Computed values

clean β-Ga2O3(010) slab, F atom (bonded to Ga of the surface) of reacted hexafluorobutadiene (split into F (on Ga) and C4F5 (on Ga and O)), coverage 0.73 per nm²
functional: r²SCAN+rVV10
remark: the surface is metastable, as it has a lower form; other products may be lower
bond length F-Ga (to the surface): 1.77 Å
height above the adsorbate-free surface's top heavy atom: 1.3 Å